{"compound": "BaTiAs2", "space_group": "R-3m", "method": "r2SCAN", "magnetic moment per atom [μB/atom]": 0.00}
{"compound": "CuFeScIrO5", "space_group": "P3m1", "method": "r2SCAN", "magnetic moment per atom [μB/atom]": 0.00}
{"compound": "PbBi2MgO8", "space_group": "P-1", "method": "AFQMC on the volume (with the RPA's size correction)", "V_AFQMC [Å^3/atom]": 12.89, "AFQMC volume correction [%]": -2.5, "B_AFQMC [GPa]": 137}
{"compound": "Sr3Tc4O12", "space_group": "Im-3m", "system": "element: Na", "method": "the filling of voids (the only filling that fitted)", "inserted Na per f.u.": 1}
{"compound": "In2B", "space_group": "C2", "method": "r2SCAN", "cell volume per atom [Å^3/atom]": 20.9}
{"compound": "Zn3AuInO5", "space_group": "P3m1", "method": "r2SCAN", "bulk elastic modulus [GPa]": 147}
{"compound": "B24C3O2", "space_group": "Cm", "method": "r2SCAN+rVV10", "formation enthalpy [eV atom⁻¹]": -0.42}
{"compound": "SrCaNd2Co4", "space_group": "Pm", "method": "r2SCAN", "formation enthalpy [eV atom⁻¹]": 0.04}
{"compound": "NaZnBi", "space_group": "P63mc", "method": "r2SCAN+rVV10", "magnetic moment per atom [μB/atom]": 0.00}
{"compound": "TmYMn2C2", "space_group": "P-4m2", "method": "r2SCAN", "remark": "4f moments left out", "magnetic moment per atom [μB/atom]": 0.00}
{"compound": "Cd2BiBr", "space_group": "Pna21", "method": "HSE06", "calculated electronic band gap [eV]": 0.64}
{"compound": "SbBSeS3", "space_group": "Cmcm", "method": "r2SCAN+rVV10", "cell volume per atom [Å^3/atom]": 20.9}
{"compound": "Fe3Pt2", "space_group": "P4/mmm", "method": "r2SCAN", "ρ_calc [g cm⁻³]": 13.69, "energy relative to the most stable decomposition products [meV per atom]": 16, "cohesive energy of the solid [eV atom⁻¹]": 5.34, "density of states at the Fermi level [per eV per atom]": 0.63}
{"compound": "NiPd5Tl2H", "space_group": "P4/mmm", "method": "PBEsol", "ρ_calc [g cm⁻³]": 13.03, "energy relative to the most stable decomposition products [meV per atom]": 68, "density of states at the Fermi level [per eV per atom]": 0.60}
{"compound": "Hf3MoAs6", "space_group": "Pm", "method": "r2SCAN+rVV10", "cell volume per atom [Å^3/atom]": 18.5}
{"compound": "Rb6NiPd2Cr6Te12", "space_group": "Fmmm", "method": "HSE06", "calculated electronic band gap [eV]": 1.27}
{"compound": "FeNiSi", "space_group": "Pnma", "system": "no spin", "method": "r2SCAN", "ρ_calc [g cm⁻³]": 7.51, "cohesive energy of the solid [eV atom⁻¹]": 4.85, "density of states at the Fermi level [per eV per atom]": 0.815}
{"compound": "NaZnAs", "space_group": "P4/nmm", "system": "type: half-Heusler", "method": "derived from the RPA on a second structure type (on r2SCAN's orbitals)", "unsigned energy difference vs. the MgAgAs-type half-Heusler structure (RPA) [meV per atom]": 150}
{"compound": "SrAs2O6", "space_group": "P-31m", "system": "(11-22) surface", "method": "r2SCAN+rVV10", "γ_surf [J m⁻²]": 0.95}
{"compound": "V2CrC2", "space_group": "I4/mmm", "method": "r2SCAN", "maximum local magnetic moment [μ_B]": 2.52, "spontaneous magnetization [T]": 0.00, "spin polarization ratio at the Fermi energy (absolute value) [%]": 0.00, "energy advantage of parallel spin alignment over the best alternative arrangement [meV per magnetic atom]": -457.3}
{"compound": "Au7Sb4", "space_group": "P-1", "method": "the learned potential PET-MAD, at its own relaxed structure and not DFT's", "volume after relaxation with a machine learning potential [Å^3/atom]": 22.40, "formation energy from a machine learning potential at its own optimized geometries [eV atom⁻¹]": 0.041, "energy relative to competing phases from a machine-learning potential at its own optimized geometries [meV per atom]": 70}
{"compound": "Mn6Fe17O32", "space_group": "P2/m", "method": "r2SCAN+U", "calculated minimum vertical gap between the valence and conduction bands [eV]": 0.82}
{"compound": "Ni7Cu", "space_group": "Fm-3m", "method": "r2SCAN", "calculated electronic band gap [eV]": 0.00}
{"compound": "MnZnGa", "space_group": "P4/nmm", "method": "r2SCAN", "cell volume per atom [Å^3/atom]": 15.5}